1. Cu2 Se4 Th1 Tl2 (space group C2/m): r2SCAN+rVV10 shifted to the HSE06 gap n(0) 2.94, high-frequency dielectric constant 8.65, n(589 nm) 3.39, long-wavelength refractive-index anisotropy 0.074, Δn at 589 nm 0.176, direct absorption edge (α = 1 μm⁻¹) 2.03 eV
2. AgInSnTe4 (space group I-4): r2SCAN+rVV10 bulk-to-shear modulus ratio 1.97, longitudinal wave speed c$_{L}$ 2.88 km s⁻¹, shear sound velocity 1.59 km s⁻¹, Debye velocity 1.77 km s⁻¹, Debye characteristic temperature 162 K, lower limit of lattice thermal conductivity 0.32 W/(m·K)
3. Ba2Au5Ge (space group Imm2): r2SCAN meta-GGA average volume per atom 27.5 Å^3/atom
4. Ni1 O6 Rh1 Sr2 (space group P2$_{1}$/c): r2SCAN+U first-neighbor distance r(Rh–O) 1.93 Å, first-neighbor distance r(Ni–O) 2.03 Å, first-neighbor distance r(Sr–O) 2.54 Å
5. Ge3 La2 (space group Immm): r2SCAN meta-GGA real part of the dielectric function at 633 nm -0.94, imaginary relative permittivity (2nk) at 633 nm 22
6. K1 Ni1 O4 Pa1 (space group Imma): r2SCAN+U electron effective mass along the a axis 14 m_0, electron effective mass m$_{e}$* along the b direction 20 m_0, m$_{e}$* along c 44 m_0
7. Al1 Te1 (space group Fmm2): r2SCAN+rVV10 average QTAIM atomic volume of Al 11.7 Å^3, average QTAIM atomic volume of Te 48.5 Å^3
8. C$_{15}$H$_{11}$MnN$_{12}$ (space group P$\bar{1}$): r2SCAN+rVV10 first-neighbor distance r(C–H) 1.08 Å, smallest nitrogen–nitrogen separation d$_{min}$ 1.15 Å, first-neighbor distance r(C–N) 1.33 Å, first-neighbor distance r(Mn–N) 1.96 Å
9. Y3Ni4Sn4 (space group Immm): r2SCAN meta-GGA ε$_{2}$ at 3 eV excluding the intraband (Drude) term 11, ε$_{2}$ at 5 eV excluding the intraband (Drude) term 9.1
10. Mn1 Pd8 Pt2 (space group C2/m): r2SCAN meta-GGA elastic modulus c$_{46}$ -5.0 GPa
11. In6 Ir1 Mg12 (space group R$\bar{3}$): r2SCAN meta-GGA calculated E$_{g}$ 0.00 eV
12. Co1 Rh1 Te4 (space group P2$_{1}$/c): r2SCAN meta-GGA Co-projected spin moment magnitude from a calculation with spin-orbit coupling 1.59 μB, Rh-projected spin moment magnitude from a calculation with spin-orbit coupling 0.18 μB, net μ$_{spin}$ (SOC) 1.84 μB per formula unit